DFT results

## Cs2 Pd1 Pt2 Se4 [Fmmm]
r2SCAN results
formation energy from the elements: -0.86 eV per atom

## Mo1 S2 Se2 W1 [Cm], 2D form, 1-layer-thick film
r2SCAN+D3(BJ) results
remark: doubtful: it includes the strain energy of another functional's geometry
formation energy from the elements: -0.77 eV per atom

## S1 Se2 Sn2 Te1 [P2/m]
optB88-vdW results
remark: doubtful: it includes the strain energy of another functional's geometry
formation energy from the elements: -0.30 eV per atom

## ordered Sn0.25Si0.25Ge0.5 [I-42d]
LDA results
formation energy from the elements: 0.04 eV per atom

## tantalum nitride [P63/mmc]
AM05 results
remark: doubtful: it includes the strain energy of another functional's geometry
formation energy from the elements: -1.37 eV per atom
observed: TaN (phase not stated): formation enthalpy = -58.2 kcal/mol, or -1.26 eV/atom (298 K)

## In3AlGaP3As2 [Cm]
PBE+D3(BJ) results
remark: doubtful: it includes the strain energy of another functional's geometry
formation energy from the elements: -0.28 eV per atom

## Li2CrO4 [Cmcm]
PBEsol results
formation energy from the elements: -2.06 eV per atom
observed: Li2CrO4 (R-3): formation enthalpy = -2.056 eV/atom (298 K)

## N3 Sc2 Y1 [Cmcm]
PBEsol results
remark: doubtful: it includes the strain energy of another functional's geometry
formation energy from the elements: -2.02 eV per atom

## quartz-type germanium dioxide
LDA results
remark: doubtful: it includes the strain energy of another functional's geometry
formation energy from the elements: -1.84 eV per atom
observed: formation enthalpy = -551 kJ/mol, or -1.904 eV/atom (hexagonal, 298 K)

## Co1 Fe2 Rh1 [Cmcm]
MACE-MPA-0 (machine-learned potential) results
formation energy from the elements: -0.03 eV per atom

## Mn3 Sn2 Ta1 V2 [Amm2]
PBE results
remark: doubtful: it includes the strain energy of another functional's geometry
formation energy from the elements: 0.07 eV per atom

## Cd3 Hg1 Pb2 Se2 Te4 [Cm]
PBEsol results
formation energy from the elements: -0.33 eV per atom

## Ge6 Si1 Sn5 [P31m]
PET-MAD-S 1.6 (machine-learned potential) results
formation energy from the elements: 0.04 eV per atom

## Ge2 Lu1 Nb1 O8 [I-4m2]
SevenNet-l3i5 (machine-learned potential) results
formation energy from the elements: -2.30 eV per atom

## NbV3O8 [P2/m]
r2SCAN results
remark: doubtful: it includes the strain energy of another functional's geometry
formation energy from the elements: -2.75 eV per atom

## Cr1 Fe2 Ni1 Ti4 [R3m]
PBE results
formation energy from the elements: -0.29 eV per atom

## Co4 Fe2 Ni1 [C2/m]
PBEsol results
formation energy from the elements: 0.03 eV per atom

## ilmenite-type sodium niobate [R-3]
PBEsol results
formation energy from the elements: -2.61 eV per atom
observed: NaNbO3 (Pbcm): formation enthalpy = -1315.9 kJ/mol, or -2.7277 eV/atom (298 K)

## Co1 Si1 V1 [F-43m]
PBEsol results
remark: doubtful: it includes the strain energy of another functional's geometry
formation energy from the elements: -0.60 eV per atom

## As1 Cd2 Cl1 [P3m1]
PBE results
remark: doubtful: it includes the strain energy of another functional's geometry
formation energy from the elements: -0.39 eV per atom

## Bi4Te3S3, sheet
PET-MAD-S 1.6+D3(BJ) (machine-learned potential) results
formation energy from the elements: -0.30 eV per atom

## Hg1 Se1 Te1 Zn1 [P3m1]
rSCAN results
remark: doubtful: it includes the strain energy of another functional's geometry
formation energy from the elements: -0.45 eV per atom

## BST50 [I4mm]
PBE results
formation energy from the elements: -3.14 eV per atom

## C4 Ir6 Lu1 Y1 [P6/mmm]
PBE results
formation energy from the elements: 0.12 eV per atom

## Hf1 S2 Te2 Zr1 [Pm]
PBE+D3(BJ) results
formation energy from the elements: -1.26 eV per atom

## Mn3Fe3SbP2 [P-6]
revTPSS results
remark: doubtful: it includes the strain energy of another functional's geometry
formation energy from the elements: -0.40 eV per atom

## ordered Cs0.25Rb0.75H [Pm-3m]
PBEsol results
formation energy from the elements: -0.18 eV per atom

## YAgPb [P-62m]
PET-MAD-S 1.6 (machine-learned potential) results
formation energy from the elements: -0.52 eV per atom

## Bi1 Sb1 Se3 [R3m], 2D form, 1-layer-thick film
PBE+D3(BJ) results
formation energy from the elements: -0.26 eV per atom

## O4 Ti1 W1 [Pc]
LAK results
remark: doubtful: it includes the strain energy of another functional's geometry
formation energy from the elements: -2.57 eV per atom

## Ga3 In1 S2 Se2 [P3m1]
PBEsol results
remark: doubtful: it includes the strain energy of another functional's geometry
formation energy from the elements: -0.57 eV per atom

## Mo2 Nb1 S8 W1 [Pmm2]
LDA results
remark: doubtful: it includes the strain energy of another functional's geometry
formation energy from the elements: -1.11 eV per atom